InGaPSb [P3m1, trigonal], at a pressure of 1.5 GPa
functional: LDA
average volume per atom: 25.7 Å3/atom

beta-LiPb [Pm-3m, cubic]
functional: r²SCAN+rVV10
DOS near EF (about ±0.2 eV): 0.313 states/eV per atom
average band velocity magnitude at EF: 15.32 10⁵ m/s